Simulation summary

r2SCAN+rVV10 gives an isolated slab with 5 metal-atom layers built from bulk ferroelectric Pca21 ZrO2 in the (111) orientation (bulk polarization along c, pristine surfaces) (remark: not checked against measurements; includes the effect of the field from its faces' net charge) an excess stress per face along the cell's 7.17 Å edge (positive if tensile) of 2.86 N/m, an excess stress per face perpendicular to the cell's 7.17 Å edge (positive if tensile) of 2.65 N/m and a magnitude of the shear excess stress per face along the cell's 7.17 Å edge of 0.42 N/m.